Calculated properties

S₀.₄Ge₀.₃₄Ga₀.₁₅As₀.₁₁ glass
functional: HSE06
remark: a learned potential made the glass
calculated E_gap (excl. tail states): 1.83 eV

amorphous Ge19Ga13Se68
functional: r2SCAN+D3
remark: a learned potential made the glass
calculated E_gap (excl. tail states): 1.65 eV

S₀.₆As₀.₂₉Sb₀.₁₁ glass
functional: HSE06
remark: a learned potential made the glass
calculated E_gap (excl. tail states): 2.64 eV

Se₀.₅₆Ge₀.₂₉Si₀.₁₅ glass
functional: r2SCAN+D3
remark: a learned potential made the glass
calculated E_gap (excl. tail states): 1.88 eV

S₀.₆₇Si₀.₂Ge₀.₁₃ glass
functional: HSE06
remark: a learned potential made the glass
calculated E_gap (excl. tail states): 3.36 eV

S₀.₅₄₅Sb₀.₂₄Ge₀.₁₁₅Ga₀.₁ glass
functional: r2SCAN+D3
remark: a learned potential made the glass
calculated E_gap (excl. tail states): 1.75 eV

Se₀.₄₅₄Ge₀.₂₉Te₀.₂₅₆ glass
functional: HSE06
remark: a learned potential made the glass
calculated E_gap (excl. tail states): 1.78 eV

amorphous As27Sb18S55
functional: HSE06
remark: a learned potential made the glass
calculated E_gap (excl. tail states): 2.43 eV

S₀.₅₂₈Ge₀.₂₅Te₀.₁₃₂As₀.₀₉ glass
functional: HSE06
remark: a learned potential made the glass
calculated E_gap (excl. tail states): 2.34 eV

amorphous Si20Ge15Te65
functional: HSE06
remark: a learned potential made the glass
calculated E_gap (excl. tail states): 1.57 eV

Te₀.₅₆₁As₀.₂₄Ge₀.₁₁₅Se₀.₀₈₄ glass
functional: HSE06
remark: a learned potential made the glass
calculated E_gap (excl. tail states): 1.42 eV

S₀.₆Ge₀.₂₅Ga₀.₁₅ glass
functional: HSE06
remark: a learned potential made the glass
calculated E_gap (excl. tail states): 2.82 eV

Se₀.₄₈As₀.₄Te₀.₁₂ glass
functional: HSE06
remark: a learned potential made the glass
calculated E_gap (excl. tail states): 1.95 eV

Se₀.₅₆Ge₀.₂₉Ga₀.₁₅ glass
functional: r2SCAN+D3
remark: a learned potential made the glass
calculated E_gap (excl. tail states): 1.73 eV

amorphous As24Ge21.5S54.5
functional: HSE06
remark: a learned potential made the glass
calculated E_gap (excl. tail states): 2.58 eV

S₀.₄₈Ge₀.₃₄As₀.₁₁Ga₀.₀₇ glass
functional: HSE06
remark: a learned potential made the glass
calculated E_gap (excl. tail states): 2.23 eV